Calculated properties

DFT (r2SCAN) run on Mg4AuBi [Pmc21] finished: NN Mg–Au separation = 2.66 Å, NN Mg–Bi separation = 2.98 Å
r²SCAN+rVV10 run on V2PaNa3Te6 [C2/m] finished: NN V–Te separation = 2.86 Å, NN Pa–Te separation = 3.01 Å, NN Na–Te separation = 3.10 Å
DFT (r2SCAN) run on Pb2As2O7 [C2/m] finished: NN As–O separation = 1.67 Å, NN Pb–O separation = 2.46 Å
DFT (r2SCAN) run on Al14V [P42/mnm] finished: Al–Al nearest-neighbor distance = 2.58 Å, NN V–Al separation = 2.62 Å
DFT (r2SCAN) run on Nb5HfC4 [C2/m] finished: NN Nb–C separation = 2.19 Å, NN Hf–C separation = 2.26 Å
r²SCAN+rVV10 run on C6H9AsO6 [R3c] finished: NN C–H separation = 1.09 Å, NN C–O separation = 1.23 Å, NN As–O separation = 1.86 Å
DFT (r2SCAN) run on Tb5Ge3C [P63/mcm] finished: NN Tb–C separation = 2.49 Å, NN Tb–Ge separation = 3.03 Å
DFT (r2SCAN) run on MoMn3Pd12 [P4/mmm] finished: NN Mo–Pd separation = 2.72 Å, Pd–Pd nearest-neighbor distance = 2.72 Å, NN Mn–Pd separation = 2.73 Å
DFT (r2SCAN) run on RhTa6Ti [Amm2] finished: NN Ti–Rh separation = 2.74 Å, NN Ta–Rh separation = 2.79 Å, Ta–Ta nearest-neighbor distance = 2.80 Å
DFT (r2SCAN) run on Li3Ca2TaSe6 [C2/m] finished: NN Ta–Se separation = 2.60 Å, NN Li–Se separation = 2.63 Å, NN Ca–Se separation = 2.89 Å
DFT (r2SCAN) run on ZnBi2O6 [P42/mnm] finished: NN Zn–O separation = 2.08 Å, NN Bi–O separation = 2.10 Å
DFT (r2SCAN) run on GaAu3Ca2Ge4 [P-4m2] finished: NN Au–Ge separation = 2.48 Å, NN Ga–Ge separation = 2.63 Å, NN Ca–Ge separation = 3.25 Å
DFT (r2SCAN) run on ZrPbS3 [Pnma] finished: NN Zr–S separation = 2.52 Å, NN Pb–S separation = 2.73 Å
r²SCAN+U+rVV10 run on CrScNaCl6 [C2/c] finished: NN Cr–Cl separation = 2.41 Å, NN Sc–Cl separation = 2.43 Å, NN Na–Cl separation = 2.72 Å
DFT (r2SCAN) run on DySm2Li3S6 [C2/m] finished: NN Li–S separation = 2.71 Å, NN Dy–S separation = 2.74 Å, NN Sm–S separation = 2.79 Å
DFT (r2SCAN) run on AuCu2La2 [C2/m] finished: Cu–Cu nearest-neighbor distance = 2.43 Å, NN Cu–Au separation = 2.62 Å, NN La–Cu separation = 3.11 Å
DFT (r2SCAN) run on AlS [Imm2] finished: NN Al–S separation = 2.30 Å
DFT (r2SCAN) run on Ca2Ni3AgAs4 [P-4m2] finished: NN Ni–As separation = 2.32 Å, NN Ag–As separation = 2.56 Å, NN Ca–As separation = 3.15 Å
DFT (r2SCAN) run on AmFrO2 [P63/mmc] finished: NN Am–O separation = 2.41 Å, NN Fr–O separation = 3.17 Å
r²SCAN+rVV10 run on CH8CuN2O5P2 [C2/c] finished: NN N–H separation = 1.01 Å, NN C–O separation = 1.26 Å, NN H–P separation = 1.40 Å, NN P–O separation = 1.52 Å, NN Cu–O separation = 1.96 Å
DFT (r2SCAN) run on Zn2Pd3Ta [P4/mmm] finished: NN Pd–Zn separation = 2.63 Å, NN Ta–Pd separation = 2.82 Å
r²SCAN+rVV10 run on Hg2NaRbSb2 [P-3m1] finished: NN Hg–Sb separation = 2.81 Å, NN Na–Hg separation = 3.25 Å, NN Rb–Sb separation = 3.76 Å
DFT (r2SCAN) run on Cu4Pt2Pd5 [C2/m] finished: Cu–Cu nearest-neighbor distance = 2.62 Å, NN Pd–Cu separation = 2.63 Å, NN Pt–Cu separation = 2.63 Å
DFT (r2SCAN) run on Pt2Ca3As4 [C2/m] finished: NN Pt–As separation = 2.41 Å, NN Ca–Pt separation = 3.07 Å, NN Ca–As separation = 3.11 Å
DFT (r2SCAN) run on 6H-Ru2ErBa3O9 finished: NN Ru–O separation = 1.93 Å, NN Er–O separation = 2.19 Å, NN Ba–O separation = 2.86 Å
DFT (r2SCAN) run on Rh4Dy3Ge13 [Pm-3n] finished: NN Rh–Ge separation = 2.48 Å, Ge–Ge nearest-neighbor distance = 2.62 Å, NN Dy–Ge separation = 3.11 Å
r²SCAN+rVV10 run on La4Cu3Bi8 [P-4m2] finished: NN Cu–Bi separation = 2.67 Å, NN La–Cu separation = 3.22 Å, Bi–Bi nearest-neighbor distance = 3.23 Å
DFT (r2SCAN) run on AgTi3C [Pm-3m] finished: NN Ti–C separation = 2.09 Å, NN Ti–Ag separation = 2.96 Å
DFT (r2SCAN) run on DyZn3 [Pnma] finished: Zn–Zn nearest-neighbor distance = 2.54 Å, NN Dy–Zn separation = 2.96 Å
DFT (r2SCAN) run on Pt3IrV12 [Pmmm] finished: V–V nearest-neighbor distance = 2.37 Å, NN V–Ir separation = 2.65 Å, NN V–Pt separation = 2.67 Å
DFT (r2SCAN) run on ZnNi2Mg3 [Fd-3m] finished: NN Ni–Zn separation = 2.45 Å, NN Mg–Ni separation = 2.76 Å
r²SCAN+rVV10 run on Au2Ba8O [C2/m] finished: NN Ba–O separation = 2.67 Å, NN Ba–Au separation = 3.17 Å